First-principles data

Within DFT (r2SCAN), BiLuO7Si2 in C2 is found to have an avg. NN distance at the Lu site (4 neighbors) of 2.208 Å.